Formula & Symmetry & Case & Method & Remark & Surface energy [J m⁻²] \\
\hline
Hf2Au3 & P4/nmm & (100) surface, 7.0 Å film & PET-OMat-S (machine-learned potential) & - & 1.8 \\
rhombohedral Ir$_2$CoAl$_4$(0001) & R-3m, #166 & 6.6 Å film & r²SCAN & - & 1.7 \\
tetragonal TiIrCoAl(110) & P4mm, #99 & 10.6 Å film & PBEsol & - & 1.8 \\
LaY2ScIn4 & R-3m & (10-10) surface, 7.6 Å film & PBEsol & - & 1.1 \\
RuCo2Ni2 & C2/m & (100) surface, 7.2 Å film & SevenNet-0 (machine-learned potential) & - & 2.0 \\
CdSn4Se5 & I4/m & (100) surface, 9.3 Å film & WC & doubtful: it includes the strain energy of another functional's geometry & 0.4 \\
trigonal MnIr$_3$Al$_2$(10-10) & P-3m1, #164 & 14.7 Å film & LDA & doubtful: it includes the strain energy of another functional's geometry & 2.7 \\
tetragonal Rb$_2$TeCl$_2$Br$_4$(101) & I4/m, #87 & 6.1 Å film & SCAN+rVV10 & doubtful: it includes the strain energy of another functional's geometry & 0.1 \\
rhombohedral Ti$_2$NbMoC$_4$(11-20) & R-3m, #166 & 7.7 Å film & HISS & doubtful: it includes the strain energy of another functional's geometry & 3.6 \\
orthorhombic Ti$_2$IrRh(001) & Cmcm, #63 & 6.4 Å film & BEEF-vdW & doubtful: it includes the strain energy of another functional's geometry & 2.1 \\
ZrGe & Pnma & (001) surface, 13.4 Å film & HSEsol & doubtful: it includes the strain energy of another functional's geometry & 1.6 \\
trigonal Ti$_3$TaGa$_2$C$_2$(11-20) & P3m1, #156 & 7.6 Å film & r²SCAN+SOC & doubtful: it includes the strain energy of another functional's geometry & 2.6 \\
MgZn6Ga2 & Immm & (010) surface, 11.1 Å film & SevenNet-0 (machine-learned potential) & - & 0.8 \\
tetragonal V$_5$MnFe$_4$(110) & P4/mmm, #123 & 8.0 Å film & MACE-MPA-0 (machine-learned potential) & - & 2.5 \\
tetragonal EuCuOSe(100) & P4/nmm, #129 & 5.9 Å film & PBEsol & - & 0.8 \\
orthorhombic BaIn(010) & Cmcm, #63 & 6.2 Å film & PBEsol & - & 0.4 \\
hexagonal Au$_2$SnBi(11-20) & P-6m2, #187 & 4.5 Å film & r²SCAN+SOC & doubtful: it includes the strain energy of another functional's geometry & 0.4 \\
tetragonal Sr$_2$MgZn(110) & P4/mmm, #123 & 8.2 Å film & r²SCAN+SOC & - & 0.6 \\
orthorhombic Mg$_2$ZnSi(010) & Amm2, #38 & 11.7 Å film & r²SCAN & - & 1.0 \\
hexagonal CaZnIn(10-10) & P-62m, #189 & 18.8 Å film & MACE-MPA-0 (machine-learned potential) & - & 0.7 \\
rhombohedral BaPdGe$_2$(11-20) & R-3m, #166 & 8.6 Å film & r²SCAN & - & 0.7 \\
monoclinic Ag$_3$Al$_5$(010) & Cm, #8 & 7.3 Å film & r²SCAN+SOC & doubtful: it includes the strain energy of another functional's geometry & 1.0 \\
Mg2Au3Ag3 & Immm & (100) surface, 9.6 Å film & r²SCAN & - & 0.9 \\
MgZn2Se3 & I-4m2 & (100) surface, 10.1 Å film & HSE03 & doubtful: it includes the strain energy of another functional's geometry & 0.4 \\